Calculated properties

compound  symmetry  case  theory  remark  result
zinc-blende SiGe  -  point defect B(i), alloy with ordered site occupancy, spin-only moment 1 μ_B at charge state 0, 0 μ_B at charge state -1, higher-energy metastable configuration at charge state 0  DFT (r2SCAN)  one charge is never the lowest (negative U); such values missed their lab check  ħΩ (charge 0, 0/-1 configuration coordinate) 11 meV; energy released on relaxing charge state -1 from the equilibrium geometry of charge state 0 to its own 0.30 eV; Huang-Rhys parameter for charge state -1, from the relaxed geometry of charge state 0 24; ħΩ (charge -1, 0/-1 configuration coordinate) 12 meV; photoluminescence linewidth at 0 K for recombination of a conduction-band electron with the defect in charge state 0 0.12 eV
monoclinic ZrO2  P21/c  vacancy of Zr, net spin 0 μB at charge -2 and 1 μB at charge -3, in a metastable form at charge -3  DFT (r2SCAN)  one charge is never the lowest (negative U); one vibration describes it poorly; such values missed their lab check  ħΩ (charge -2, -2/-3 configuration coordinate) 72 meV; ħΩ (charge -3, -2/-3 configuration coordinate) 33 meV
InGaZnO4 (indium gallium zinc oxide)  P2/m  V(In)–Li(Zn) complex, cation-ordered model, 6-fold O-coordinated In site, mean neighbour distance 2.19 Å, spin moment 3 μB at charge +1 and 2 μB at charge 0  DD-r²SCAN  the same atoms are lower as another defect; such values missed their lab check  ħΩ (charge +1, +1/0 configuration coordinate) 28 meV; energy released on relaxing charge state 0 from the equilibrium geometry of charge state +1 to its own 1.43 eV; Huang-Rhys parameter for charge state 0, from the relaxed geometry of charge state +1 40; ħΩ (charge 0, +1/0 configuration coordinate) 32 meV; photoluminescence linewidth at 0 K for recombination of a conduction-band electron with the defect in charge state +1 0.55 eV
beta-trisilicon tetranitride  -  point defect B(Si), spin state with total moment 1 μB for defect charge 0 and 0 μB for defect charge -1  hybrid DFT (HSE06)  such values missed their lab check  ħΩ (charge 0, 0/-1 configuration coordinate) 58 meV; energy released on relaxing charge state -1 from the equilibrium geometry of charge state 0 to its own 0.97 eV; Huang-Rhys parameter for charge state -1, from the relaxed geometry of charge state 0 12; ħΩ (charge -1, 0/-1 configuration coordinate) 70 meV; photoluminescence linewidth at 0 K for recombination of a conduction-band electron with the defect in charge state 0 0.67 eV
monoclinic gallium sesquioxide  -  point defect Mg(Ga), 6-fold O-coordinated Ga site, mean distance 2.00 Å, total magnetic moment 1 μB for q = 0 and 0 μB for q = -1  hybrid DFT (HSE06)  this level is far from its measurements; such values missed their lab check  ħΩ (charge 0, 0/-1 configuration coordinate) 30 meV; energy released on relaxing charge state -1 from the equilibrium geometry of charge state 0 to its own 1.34 eV; Huang-Rhys parameter for charge state -1, from the relaxed geometry of charge state 0 32; ħΩ (charge -1, 0/-1 configuration coordinate) 37 meV; photoluminescence linewidth at 0 K for recombination of a conduction-band electron with the defect in charge state 0 0.58 eV
diamond-cubic germanium  Fd-3m  H(i)–C(Ge) complex, total magnetic moment 1 μB for q = 0 and 0 μB for q = -1, metastable configuration at q = 0  DFT (r2SCAN)  it has rearranged away from the named sites; one charge would lose its carrier to a band; depends on the cell's size; such values missed their lab check  ħΩ (charge 0, 0/-1 configuration coordinate) 11 meV; energy released on relaxing charge state -1 from the equilibrium geometry of charge state 0 to its own 0.24 eV; Huang-Rhys parameter for charge state -1, from the relaxed geometry of charge state 0 16; ħΩ (charge -1, 0/-1 configuration coordinate) 15 meV; photoluminescence linewidth at 0 K for recombination of a conduction-band electron with the defect in charge state 0 0.15 eV
m-hafnium(IV) oxide  -  vanadium-on-Hf substitution, spin state with total moment 1 μB for defect charge +2 and 0 μB for defect charge +1  DD-r²SCAN  the same atoms are lower as another defect; such values missed their lab check  ħΩ (charge +2, +2/+1 configuration coordinate) 28 meV; energy released on relaxing charge state +1 from the equilibrium geometry of charge state +2 to its own 1.36 eV; Huang-Rhys parameter for charge state +1, from the relaxed geometry of charge state +2 39; ħΩ (charge +1, +2/+1 configuration coordinate) 31 meV; photoluminescence linewidth at 0 K for recombination of a conduction-band electron with the defect in charge state +2 0.55 eV
alpha-quartz silicon(IV) oxide  P3221  point defect Al(Si), spin state with total moment 2 μB for defect charge +1 and 1 μB for defect charge 0  DFT (r2SCAN)  one charge would lose its carrier to a band; depends on the cell's size; such values missed their lab check  ħΩ (charge +1, +1/0 configuration coordinate) 21 meV; energy released on relaxing charge state 0 from the equilibrium geometry of charge state +1 to its own 0.41 eV; Huang-Rhys parameter for charge state 0, from the relaxed geometry of charge state +1 5.6; ħΩ (charge 0, +1/0 configuration coordinate) 28 meV; photoluminescence linewidth at 0 K for recombination of a conduction-band electron with the defect in charge state +1 0.49 eV
bixbyite In2O3  Ia-3  vacancy of O next to interstitial H, net spin 1 μB at charge +2 and 0 μB at charge +1, in a metastable form at charge +2  hybrid DFT (HSE06)  one charge is never the lowest (negative U); the pair isn't bound at some charges; one vibration describes it poorly; such values missed their lab check  ħΩ (charge +2, +2/+1 configuration coordinate) 86 meV; ħΩ (charge +1, +2/+1 configuration coordinate) 51 meV
wurtzite gallium mononitride  P63mc  point defect Hg(Ga), spin state with total moment 2 μB for defect charge +1 and 1 μB for defect charge 0  DFT (r2SCAN)  one charge would lose its carrier to a band; such values missed their lab check  ħΩ (charge +1, +1/0 configuration coordinate) 19 meV; energy released on relaxing charge state 0 from the equilibrium geometry of charge state +1 to its own 0.22 eV; Huang-Rhys parameter for charge state 0, from the relaxed geometry of charge state +1 4.7; ħΩ (charge 0, +1/0 configuration coordinate) 24 meV
ZB indium monophosphide  -  point defect V(In), spin state with total moment 2 μB for defect charge -1 and 1 μB for defect charge -2  DD-r²SCAN  the same atoms are lower as another defect; the spin is unsure; such values missed their lab check  ħΩ (charge -1, -1/-2 configuration coordinate) 11 meV; energy released on relaxing charge state -2 from the equilibrium geometry of charge state -1 to its own 0.37 eV; Huang-Rhys parameter for charge state -2, from the relaxed geometry of charge state -1 28; ħΩ (charge -2, -1/-2 configuration coordinate) 13 meV
zinc-blende AlAs  F-43m  Co on Al's site, net spin 2 μB at charge 0 and 3 μB at charge -1  HISS  such values missed their lab check  ħΩ (charge 0, 0/-1 configuration coordinate) 21 meV; energy released on relaxing charge state -1 from the equilibrium geometry of charge state 0 to its own 0.20 eV; Huang-Rhys parameter for charge state -1, from the relaxed geometry of charge state 0 7.4; ħΩ (charge -1, 0/-1 configuration coordinate) 24 meV; photoluminescence linewidth at 0 K for recombination of a conduction-band electron with the defect in charge state 0 0.18 eV
wurtzite AlN  P63mc  Ca on Al's site, net spin 2 μB at charge +1 and 1 μB at charge 0  DFT (r2SCAN)  such values missed their lab check  ħΩ (charge +1, +1/0 configuration coordinate) 38 meV; energy released on relaxing charge state 0 from the equilibrium geometry of charge state +1 to its own 0.40 eV; Huang-Rhys parameter for charge state 0, from the relaxed geometry of charge state +1 6.7; ħΩ (charge 0, +1/0 configuration coordinate) 42 meV; photoluminescence linewidth at 0 K for recombination of a conduction-band electron with the defect in charge state +1 0.39 eV
3C-SiC  F-43m  vacancy of Si, net spin 1 μB at charge +1 and 0 μB at charge 0  DFT (r2SCAN)  the same atoms are lower as another defect; may be a broken-symmetry spin state; the spin is unsure; one charge would lose its carrier to a band; depends on the cell's size; such values missed their lab check  ħΩ (charge +1, +1/0 configuration coordinate) 53 meV; energy released on relaxing charge state 0 from the equilibrium geometry of charge state +1 to its own 0.13 eV; Huang-Rhys parameter for charge state 0, from the relaxed geometry of charge state +1 1.5; ħΩ (charge 0, +1/0 configuration coordinate) 62 meV; photoluminescence linewidth at 0 K for recombination of a conduction-band electron with the defect in charge state +1 0.27 eV
HfSiO4  I41/amd  vacancy of Si, net spin 4 μB at charge +2 and 3 μB at charge +1, in a metastable form at charge +1  DFT (r2SCAN)  the same atoms are lower as another defect; one vibration describes it poorly; such values missed their lab check  ħΩ (charge +2, +2/+1 configuration coordinate) 21 meV; Huang-Rhys parameter for charge state +1, from the relaxed geometry of charge state +2 28; ħΩ (charge +1, +2/+1 configuration coordinate) 32 meV; photoluminescence linewidth at 0 K for recombination of a conduction-band electron with the defect in charge state +2 0.42 eV
HfZrO4  Pc  Ga on Hf's site, net spin 1 μB at charge 0 and 0 μB at charge -1  DFT (r2SCAN)  the same atoms are lower as another defect; such values missed their lab check  ħΩ (charge 0, 0/-1 configuration coordinate) 26 meV; energy released on relaxing charge state -1 from the equilibrium geometry of charge state 0 to its own 1.12 eV; Huang-Rhys parameter for charge state -1, from the relaxed geometry of charge state 0 28; ħΩ (charge -1, 0/-1 configuration coordinate) 34 meV; photoluminescence linewidth at 0 K for recombination of a conduction-band electron with the defect in charge state 0 0.55 eV